First-principles data

When ordered Ta1.5Nb0.5W3Ni [Immm] is calculated with GGA-PBEsol, the cell volume per atom is 15 Å³/atom.
When SrCu2 [Fd-3m] is calculated with SevenNet-l3i5 (machine-learned potential), the isotropic shear modulus μ (Hill approximation) is 23.61 GPa, the E_VRH is 62.24 GPa, the elastic stiffness constant C11 is 85.02 GPa, the elastic stiffness constant C12 is 42.96 GPa, the elastic stiffness constant C44 is 25.51 GPa and the ν (Hill average) is 0.318.
We ran GGA-PBEsol on HfTa2CN2 [I4mm] and found that its in-plane ρ0 × λ (⊥ c) is 5.628 10⁻¹⁶ Ω m², its ρ × λ parallel to the c axis is 42.01 10⁻¹⁶ Ω m², its ν (Hill average) is 0.273, its polycrystalline P-wave velocity is 6.034 km/s, its transverse wave speed cT in a polycrystalline solid is 3.373 km/s and its Debye characteristic temperature from elastic data is 502.6 K.
We ran r²SCAN on ordered MgS0.25Te0.75 [Cm] (remark: without LO-TO splitting) and found that its highest Γ-point phonon frequency is 326 1/cm.
We ran GGA-PBEsol on ZnZrTa [Cmme] (same cell size and shape as MgZrTa) and found that its mean nearest-neighbour distance is 2.899 Å and its ⟨dNN⟩ (Zn site, 14-fold coordination) is 3.174 Å.
When CrRu2In [R-3m] is calculated with LDA (remark: not the ground state), the DOS near EF (about ±0.4 eV) is 0.959 states/eV per atom and the maximum local spin moment is 1.383 μB.
When BaAl2Ge2O8 [P-3] is calculated with r²SCAN, the electron effective mass m* is 0.45 mₑ.
We ran rSCAN on LiTiRhPb [F-43m] and found that its formation enthalpy is -0.5 eV per atom.
We ran MS0 on Ir2PdLi3 [Cmmm] and found that its cell volume per atom is 12 Å³/atom.
We ran GGA-PBEsol on Sc2GaN3 [I4/mmm] (P = 6 GPa) (remark: without LO-TO splitting) and found that its highest Γ-point phonon frequency is 669 1/cm.
When Ba2CuO2I [R-3m] is calculated with PET-OMAD-S (machine-learned potential), the isotropic shear modulus μ (Hill approximation) is 13.10 GPa, the E_VRH is 35.50 GPa, the elastic stiffness constant C11 is 65.34 GPa, the elastic stiffness constant C12 is 35.32 GPa, the elastic stiffness constant C13 is 26.47 GPa and the elastic stiffness constant C33 is 60.53 GPa.
When BiInO3 [Pna21] (+2.4% biaxial strain in the (001) plane, other dimensions held) is calculated with DD-r2SCANH, the calculated energy band gap is 4.7 eV.
When Ba3FeBi2O9 [P-3m1] (under +6.75% shear between [11-20] and [1-100]) is calculated with r²SCAN (remark: without LO-TO splitting), the highest Γ-point phonon frequency is 535 1/cm.
When rock-salt zinc oxide (ε_[001] = +1%, uniaxial) is calculated with GGA-PBEsol, the lowest optical phonon frequency at Γ (imaginary shown as negative) is 198.8 1/cm.
We ran GGA-PBEsol on Cs2NiF5 [P4/mmm] (remark: doubtful) and found that its hole effective mass (harmonic mean over directions) is 0.856 mₑ.
We ran r²SCAN on Na2TlSbSe4 [I-42m] and found that its cell volume per atom is 31 Å³/atom.
We ran rSCAN on ZrPtCuAl [F-43m] and found that its calculated energy band gap is 0.0 eV.
We ran PET-OMAD-S (machine-learned potential) on ordered In0.25Al0.75P0.5Sb0.5 [Cmm2] and found that its cell volume per atom is 26 Å³/atom.
We ran SevenNet-l3i5 (machine-learned potential) on ordered Ge0.5Sn0.5S0.75Se0.25 [Cm] and found that its bulk elastic modulus is 33 GPa.
We ran r2SCAN+rVV10 on Mg2AuAg [P4/mmm] and found that its formation enthalpy is -0.4 eV per atom.
When PbSbO2F [P21/m] is calculated with MS-PBEl (remark: doubtful: it includes the strain energy of another functional's geometry), the formation enthalpy is -1.5 eV per atom.
We ran SevenNet-l3i5 (machine-learned potential) on V3Cu2 [I4/mmm] (remark: doubtful: it relaxed to a cell whose proportions differ from the given one's by over 8%) and found that its lowest optical phonon frequency at Γ (imaginary shown as negative) is 114.8 1/cm.
We ran BEEF-vdW on V4C2AsSe [P-6m2] and found that its formation enthalpy is -0.5 eV per atom.
When GaAl2As2Sb [P3m1] is calculated with GGA-PBEsol, the elastic stiffness constant C44 is 31.16 GPa, the ν (Hill average) is 0.265, the Vickers hardness (empirical model) is 5.266 GPa, the polycrystalline P-wave velocity is 4.973 km/s, the transverse wave speed cT in a polycrystalline solid is 2.812 km/s and the Debye characteristic temperature from elastic data is 319.3 K.